Q: What does rev-vdW-DF2 give for CH3CH(C)NC(CH3)O adsorbed on Co(0001)?
A: The shortest C–Co bond length between adsorbate and surface is 1.81 Å, the shortest N–Co bond length between adsorbate and surface is 1.94 Å, the shortest O–Co bond length between adsorbate and surface is 1.97 Å, the maximum C-C bond length within the adsorbate is 1.52 Å, the longest carbon-nitrogen bond length in the adsorbate is 1.47 Å and the C–O bond length in the adsorbate is 1.29 Å.